According to r2SCAN meta-GGA, the (11-23) facet of hR24-tungsten triboride has a surface energy σ of 3.0 J/m2.
According to r2SCAN meta-GGA, the (112) facet of AuNiHf (I4mm) (no spin) has a surface energy σ of 1.9 J/m2.
According to r2SCAN meta-GGA, the (100) facet of orthorhombic perovskite NbSrO3 has a surface energy σ of 1.5 J/m2.
At the r2SCAN meta-GGA level, the (0001) facet of Au7CaRa12 (R-3) shows a surface energy σ of 0.4 J/m2.
According to r2SCAN meta-GGA, the (100) facet of Bi5Pt2 (C2/c) has a surface energy σ of 0.5 J/m2.
At the r2SCAN meta-GGA level, the (212) facet of AlZn2Hf (P4/mmm) shows a surface energy σ of 2.0 J/m2.
At the r2SCAN meta-GGA level, the (001) surface of Zr7Pd3 (P4/mmm) shows a surface energy σ of 1.7 J/m2.
At the r2SCAN+rVV10 level, the (31-2) surface of Gd3BiO3 (C2/m) shows a surface energy σ of 0.9 J/m2.
According to r2SCAN meta-GGA, the (10-10) facet of PdCa7F16 (R-3m) has a surface energy σ of 0.8 J/m2.
At the r2SCAN+U level, the (001) facet of Ni2FeO5B (Pbam) shows a surface energy σ of 1.2 J/m2.
At the r2SCAN+rVV10 level, the (51-1) facet of Ga9Ba19N9 (C2/m) shows a surface energy σ of 0.6 J/m2.
At the r2SCAN meta-GGA level, the (001) facet of post-spinel Ru2NaO4 shows a surface energy σ of 1.2 J/m2.